1. Sc₂Mg₃Os [P4/mmm]: Ziman's formula (on r²SCAN's electron-phonon coupling, with PBEsol's spin-orbit correction) relative increase in electron-phonon resistivity with temperature at 300 K in r²SCAN (spin-orbit correction included, if any) 0.376 % per K